Boltzmann transport at a constant relaxation time (r2SCAN's bands fitted to HSE06's, with spin-orbit coupling) gives ZrBa4O6 (space group R-3c) (temperature: 900, bands: hse06, doping: 19) a Seebeck coefficient with 10¹⁹ electrons per cm³ at 900 K from the bands alone of -613 μV/K, a conductivity mass with 10¹⁹ electrons per cm³ at 900 K of 5.95 mₑ, a complexity factor with 10¹⁹ electrons per cm³ at 900 K of 0.5, a peak power factor with electrons at 900 K for 10 fs of 20.9 μW/(cm K²), a peak power factor with electrons at 900 K for 10 fs along the best axis of 22.0 μW/(cm K²) and a ratio of the best axis's peak power factor with electrons at 900 K to the worst axis's at that doping of 1.1. Boltzmann transport at a constant relaxation time (r2SCAN's bands fitted to HSE06's, with spin-orbit coupling) predicts that stannite HgCu2GeTe4 (space group I-42m) (temperature: 900, bands: hse06, doping: 19) has a Seebeck coefficient with 10¹⁹ electrons per cm³ at 900 K from the bands alone of -191 μV/K, a conductivity mass with 10¹⁹ electrons per cm³ at 900 K of 0.20 mₑ, a complexity factor with 10¹⁹ electrons per cm³ at 900 K of 2.1, a peak power factor with electrons at 900 K for 10 fs of 20.1 μW/(cm K²), a peak power factor with electrons at 900 K for 10 fs along the best axis of 21.7 μW/(cm K²) and a ratio of the best axis's peak power factor with electrons at 900 K to the worst axis's at that doping of 1.3.